| compound | symmetry | system | theory | formation energy E$_f$ [eV] |
|---|---|---|---|---|
| orthorhombic VTaB$_3$ | Cmcm, No. 63 | point defect $\mathrm{Vac_{V}}^{0}$, 50-atom supercell, elemental reference states | DFT-PBEsol | 3.84 |